crystal	symmetry	theory	remark	result
elpasolite Cs2KCeF6	-	r2SCAN+U	-	4f orbital population per Ce atom (occupied states) 1.2; occupied Ce 4f band centre relative to the VBM -0.55 eV; 2p orbital population per F atom (occupied states) 5.6; occupied F 2p band centre relative to the VBM -5.44 eV
Na2H4TeO6	#15	r2SCAN+rVV10	-	average Bader volume of Na 8.3 Å3; average Bader volume of H 1.6 Å3; average Bader volume of Te 8.6 Å3; average Bader volume of O 16.5 Å3
Cs3BeF5	#140	r2SCAN	-	average Bader volume of Cs 33.5 Å3; average Bader volume of Be 1.3 Å3; average Bader volume of F 16.5 Å3
Sc6RhZn3	#11	r2SCAN	-	worst-axis ρ_0λ 47.9 ×10⁻¹⁶ Ω m²; spin polarization of the current 10 %
Ba3Mn3N5	#2	r2SCAN	-	shortest Mn–N distance 1.73 Å; shortest Ba–N distance 2.73 Å
C13H16O4S2	#4	r2SCAN+rVV10	-	hole effective mass along the b axis 6.5 m₀; hole effective mass m_h* at 19° from [100] 14 m₀; valence-band hole effective mass at an angle of 19° to the reciprocal axis c* 26 m₀
YTe	#194	r2SCAN+rVV10	metallic, and in good metals electrons carry most of the heat	Pugh's ratio B/G 2.11; compressional wave velocity 4.26 km/s; transverse acoustic velocity 2.30 km/s; average acoustic velocity 2.56 km/s; Θ_D 248 K; theoretical minimum κ_L 0.52 W/m-K
SrLa5	#123	r2SCAN	-	worst-axis ρ_0λ 222 ×10⁻¹⁶ Ω m²
ScZr4Zn	#15	r2SCAN	-	reflectivity for light of wavelength 450 nm 55 %; reflectivity for light of wavelength 550 nm 58 %; reflectivity for light of wavelength 633 nm 61 %; reflectivity for light of wavelength 650 nm 61 %
CsLiCeS3	P21/m	r2SCAN+rVV10	-	electron effective mass m_n* (density of states) 25 m₀; conduction band effective density of states N_c at 300 K 3.1e+21 cm^-3; ΔE to next CB 0.00 eV; effective mass (holes) 4.9 m₀; density-of-states mass m_d* for holes 5.2 m₀; N_V (300 K) 3e+20 cm^-3
Sr2Ca2Pd3	C2/m	r2SCAN	-	elastic constant C44 18.3 GPa; elastic constant C55 18.9 GPa; elastic constant C66 25.6 GPa; elastic constant C15 1.2 GPa; elastic constant C25 2.7 GPa; elastic constant C35 -12.1 GPa
NaDyCu2F8	#97	r2SCAN	4f levels left out	calculated bandgap 2.30 eV